DFT results

With DFT (r2SCAN), we obtain for Mg₄Sr₃Ba (Im3̄m, no. 229) a mean atomic volume of 38.1 A^3/atom.